Calculated properties

Calculations on hexagonal AuTi3N2 [P63/mmc] with HSE06 yield a calculated energy band gap of 0.00 eV.

Calculations on monoclinic NaBaCoF6 [P21/c] with r2SCAN+U yield an absolute value of the nuclear quadrupole coupling constant of barium of 54.3 MHz, a Ba NQR frequency ν_NQR (highest line) of 27.9 MHz, an EFG tensor eigenvalue V_zz for Co of 20.2 ×10²¹ V/m², an EFG asymmetry parameter η at the Co site of 0.06, an absolute value of the nuclear quadrupole coupling constant of cobalt of 205 MHz and a Co NQR frequency ν_NQR (highest line) of 44.0 MHz.

Calculations on hexagonal SrCu3Au2 [P6/mmm] with r2SCAN yield a Cu 3d orbital occupancy per atom of 9.8, a DOS-weighted average of E − E_F over occupied Cu 3d states of -2.73 eV, an Au 5d orbital occupancy per atom of 9.8 and a DOS-weighted average of E − E_F over occupied Au 5d states of -5.06 eV.

With r2SCAN shifted to the HSE06 gap + spin-orbit coupling, we obtain for cubic ordered Ba0.25Sr0.75Te [Pm-3m] a direct contribution to the absorption coefficient at 589 nm of 0.00 per μm and a theoretical maximum power conversion efficiency of a 0.5 μm thick solar cell from direct absorption of 9.2 %.

With r2SCAN, we obtain for tetragonal La2MgZn3In4 [P-4m2] an EFG tensor eigenvalue V_zz for La of 6.46 ×10²¹ V/m², an EFG asymmetry parameter η at the La site of 0.42, an absolute value of the nuclear quadrupole coupling constant of lanthanum of 32.2 MHz, a La NQR frequency ν_NQR (highest line) of 6.77 MHz, an EFG tensor eigenvalue V_zz for Mg of -1.02 ×10²¹ V/m² and an EFG asymmetry parameter η at the Mg site of 0.00.

With r2SCAN, we obtain for tetragonal Ti2PtIn [P4/mmm] an ε_2 at 0.5 eV excluding the intraband (Drude) term of 71, an ε_2 at 0.75 eV excluding the intraband (Drude) term of 40, an ε_2 at 1 eV excluding the intraband (Drude) term of 26, an ε_2 at 1.25 eV excluding the intraband (Drude) term of 23, an ε_2 at 1.5 eV excluding the intraband (Drude) term of 20 and an ε_2 at 2 eV excluding the intraband (Drude) term of 16.

Calculations on triclinic La13Mg2 [P-1] with r2SCAN yield a La 5d orbital occupancy per atom of 2.4, a DOS-weighted average of E − E_F over occupied La 5d states of -0.92 eV, a La 4f orbital occupancy per atom of 0.1 and a DOS-weighted average of E − E_F over occupied La 4f states of -0.58 eV.

With r2SCAN, we obtain for Ti3TaFe2 [P4/mmm] an average imaginary part of the interband relative permittivity (800–2500 nm) of 42.